DFT results

r2SCAN+rVV10 run on C4H12CuN2O6 [No. 15] finished: per-atom electron population of the occupied C(2p) states = 2.2, centre of gravity of the occupied C 2p states with respect to the top of the valence band = -6.25 eV, per-atom electron population of the occupied O(2p) states = 4.7, centre of gravity of the occupied O 2p states with respect to the top of the valence band = -4.12 eV